DFT results

We ran DFT-HSE06 on a C dangling bond (three Si back bonds) near the interface of SiO2 with the polar faces of 4H-SiC (0.8 Å into the 4H-SiC from interface 2, the C face, (000-1), of 4H-SiC against SiO2, total charge 0, reaction: C• + NH3 → C-NH2 + H) (remark: one path at one site in one model; not checked against measurements) and found that its energy change from the isolated neutral dangling bond and gaseous NH3 to the initial state is 1.09 eV, its energy at the top of the minimum-energy path relative to the unreacted neutral dangling bond and isolated NH3 is 2.97 eV and its final-state energy on the reaction path, measured from the unreacted neutral dangling bond and isolated NH3 is 2.15 eV.